First-principles data

Task: estimate the r²SCAN on HSE06 geometries result for a Mg atom occupying an In lattice site adjacent to a Mo atom occupying an In lattice site in bixbyite In2O3 (Ia-3) (charge +1, spin 1/2, on the In site with 6 O at a mean 2.18 Å and the In site with 6 O at a mean 2.19 Å, about C1 symmetry, nucleus: In with 6 O at 2.12 to 2.29 Å, 3.34 Å from the atom with the most spin) (remark: the isotropic part lacks core polarization).
Answer: Fermi contact hyperfine parameter a of ¹¹⁵In 319 MHz and ¹¹⁵In anisotropic HF coupling A_aniso (A∥ = A_iso + 2A_aniso) 5.78 MHz